hexagonal BN, (Be_B–N_B) defect complex, expt. lattice, Q = 0, spin state S = 1/2, point symmetry ≈ Cs; PBEsol on HSE06 geometries; total boron spin population 0.16 electrons; total beryllium spin population 0.01 electrons; total nitrogen spin population 0.83 electrons